Pt2Pb (I-42d)
functional: r²SCAN+rVV10
energy of formation: -0.19 eV per atom

TiGeO3 (R-3)
functional: DFT (r2SCAN)
density: 3.83 g/cm³
energy above competing phases: 95 meV/atom
cohesive energy: 5.86 eV/atom

CaSn3 (Pm-3m), wavelength: 633, thickness: 10
functional: PBE, for the best-conducting or the mean polarisation
energy of the lowest plasmon for the best-conducting or the mean polarisation: 12.89 eV

potassium tetrahydroborate (P3m1)
functional: the Bethe-Salpeter equation (on r²SCAN's bands)
binding energy of the lowest singlet exciton by the Bethe-Salpeter equation: 1.501 eV
height of the first bright exciton above the lowest singlet: 0.000 meV
total oscillator strength of the first bright exciton: 12.12 per nm³
best-polarised oscillator strength of the first bright exciton: 18.2 per nm³
height of the lowest singlet exciton above the lowest triplet: 497.7 meV

Sr2PdO3 (Immm)
functional: DFT (r2SCAN)
calculated band gap: 0.58 eV

Nd14Ti15O39S12 (C2)
functional: DFT (r2SCAN)
volume: 15.2 Å³ per atom

LuCuTe2 (Pnma)
functional: r²SCAN+rVV10
volume: 26.7 Å³ per atom

KLiGa2As2 (P-6m2)
functional: DFT (r2SCAN)
density: 4.19 g/cm³
energy above competing phases: 42 meV/atom
cohesive energy: 2.85 eV/atom

YScRu2Rh2 (Imm2)
functional: DFT (r2SCAN)
logarithmic mean energy of the phonons that couple: 14.9 meV
London penetration depth without defects in r2SCAN: 57 nm
coherence length without defects in r2SCAN: 150 nm
spread of the superconducting gap over the Fermi surface in r2SCAN: 58 %
product of λ and the phonons' mean square energy in r2SCAN: 172 meV²

LiCa2Ga (Fm-3m)
functional: DFT-PBEsol
resistivity at 300 K: 69.7 μΩ cm

BiCd2O2(AsO4) (Cmc21)
functional: DFT (r2SCAN)
largest coupling of a longitudinal thickness vibration: 0.2 %
largest longitudinal piezoelectric strain coefficient: 5.0 pC/N
largest longitudinal piezoelectric stress coefficient: 0.12 C/m²
largest transverse coefficient e31,f of a clamped film: 0.82 C/m²
largest longitudinal piezoelectric voltage coefficient: 29.8 mV m/N
largest harvesting figure e31,f²/ε: 4.3 GPa

dihafnium sulfide (P6_3/mmc)
functional: DFT-PBEsol
phonon-limited resistivity at 300 K along the best direction: 38.74 μΩ cm
ratio of the highest to the lowest resistivity by direction: 1.14
phonon-limited resistivity at 77 K by Ziman's formula: 7.11 μΩ cm
rise of the phonon-limited resistivity with temperature at 300 K: 0.36 % per K
Drude lifetime of the electrons at 300 K: 11.9 fs
plasma energy in PBEsol: 3.12 eV